- (0001) surface of β-Si3N4 terminated by NH2 (6.0 nm⁻²) and NH (6.0 nm⁻²), etch step (*N)2(*NH)SiF + HF(g) + H2O(g) → (*N)2SiF2···*NH2 + H2O(g) (HF adding across the Si-N back bond (to *NH), with H2O as the proton's relay; biaxially strained by +4%), 1.62 nm² surface cell: HSE06-D3(BJ)//r2SCAN+rVV10 (remark: r2SCAN+rVV10 missed its lab check on barriers; the saddle covers only part of the step) intrinsic activation barrier (referenced to the adsorbed reactants) 1.25 eV, TS energy relative to isolated reactants 0.08 eV, reverse barrier from the adsorbed products 0.56 eV, overall Ea (max. rise from any state to a later one, incl. desorption) 1.27 eV
- surface reaction HF(ads) → F(ads) + H(ads) on Si-terminated t-WSi2(112), t = tetragonal: rev-vdW-DF2 (remark: this method missed its lab check) forward activation barrier from the adsorbed reactant 0.34 eV, ETS − E(gas-phase reactant) 0.08 eV
- 2×1-reconstructed Si(100) with both atoms of each dimer terminated by one H apiece, reaction Mo(CO)6 → Mo(CO)5* + CO, 1.18 nm² supercell: optB88-vdW//r2SCAN+rVV10 (remark: not checked against measurements) energy of the adsorbed products relative to the separated reactants 0.18 eV, reaction energy from the separated reactants to the separated products 0.43 eV, product desorption energy 0.25 eV
- IrO2 (P42/mnm), r2SCAN structure: LAK average Fermi velocity 3.69 ×10⁵ m/s